Calculated properties

Task: estimate the ωB97M-V//ωB97X-D3(BJ) result for the gas-phase dissociation V(NEtMe)3⁺ (rearranged) → V(NEtMe)2 + NEtMe⁺ (rearranged) (remark: not checked against measurements).
Answer: fragmentation energy at 0 K 2.35 eV

Task: estimate the ωB97M-V//ωB97X-D3(BJ) result for the gas-phase dissociation AlH2(iPr)⁺ → AlH2⁺ + iPr (remark: not checked against measurements).
Answer: fragmentation energy at 0 K 1.67 eV

Task: estimate the ωB97M-V//ωB97X-D3(BJ) result for the gas-phase dissociation AlCl2(OiPr)⁻ → AlCl2 + OiPr⁻ (remark: not checked against measurements).
Answer: fragmentation energy at 0 K 4.03 eV

Q: What does ωB97M-V//ωB97X-D3(BJ) give for the gas-phase dissociation Ta(NtBu)(OH)⁻ → Ta(NtBu) + OH⁻ (remark: not checked against measurements)?
A: The fragmentation energy at 0 K is 4.38 eV.

Q: What does ωB97M-V//ωB97X-D3(BJ) give for the breakup of the free negative ion WF2Cl4⁻ into WF2Cl3⁻ and Cl fragments (remark: not checked against measurements; far from the other functionals)?
A: The fragmentation energy at 0 K is 3.43 eV.

Q: What does ωB97M-V//ωB97X-D3(BJ) give for the gas-phase dissociation InMe2Cl⁺ → InMe2 + Cl⁺ (remark: not checked against measurements)?
A: The fragmentation energy at 0 K is 8.39 eV.

Q: What does ωB97M-V//ωB97X-D3(BJ) give for the breakup of the free negative ion WHF3⁻ into WF3⁻ and H fragments (remark: not checked against measurements; a ground state's spin is unsure)?
A: The fragmentation energy at 0 K is 3.13 eV.

Q: What does ωB97M-V//ωB97X-D3(BJ) give for the gas-phase dissociation of the weakly bound complex CH3Br⁻ into CH3 and Br⁻ (remark: not checked against measurements)?
A: The fragmentation energy at 0 K is 0.13 eV.

Q: What does ωB97M-V//ωB97X-D3(BJ) give for the breakup of the free negative ion OsO3F2⁻ into OsO2F2⁻ and O fragments (remark: not checked against measurements; far from the other functionals)?
A: The fragmentation energy at 0 K is 4.18 eV.

Task: estimate the ωB97M-V//ωB97X-D3(BJ) result for the gas-phase dissociation of the loosely bound NFBr⁻ complex into NF⁻ and Br (remark: not checked against measurements).
Answer: fragmentation energy at 0 K 3.08 eV

Q: What does ωB97M-V//ωB97X-D3(BJ) give for the breakup of the free negative ion WFCl2⁻ into WFCl⁻ and Cl fragments (remark: not checked against measurements; a ground state's spin is unsure)?
A: The fragmentation energy at 0 K is 4.02 eV.

Q: What does ωB97M-V//ωB97X-D3(BJ) give for the gas-phase dissociation Mo(C4H6)(CO)2⁺ → Mo(CO)2 + 1,3-C4H6⁺ (ligand: butadiene) (remark: not checked against measurements; a ground state's spin is unsure)?
A: The fragmentation energy at 0 K is 4.80 eV.

Q: What does ωB97M-V//ωB97X-D3(BJ) give for the breakup of the free negative ion GeH3⁻ into GeH2⁻ and H fragments (remark: not checked against measurements)?
A: The fragmentation energy at 0 K is 2.98 eV.

Q: What does ωB97M-V//ωB97X-D3(BJ) give for the reaction NbH⁻(g) → Nb(g) + H⁻(g) (remark: not checked against measurements; a ground state's spin is unsure)?
A: The fragmentation energy at 0 K is 2.62 eV.

Q: What does ωB97M-V//ωB97X-D3(BJ) give for loss of neutral OH from Zn(OH)2⁻ to form Zn(OH)⁻ in the gas phase (remark: not checked against measurements)?
A: The fragmentation energy at 0 K is 2.83 eV.

Q: What does ωB97M-V//ωB97X-D3(BJ) give for the gas-phase dissociation CuMe⁺ → Cu + CH3⁺ (remark: not checked against measurements)?
A: The fragmentation energy at 0 K is 3.60 eV.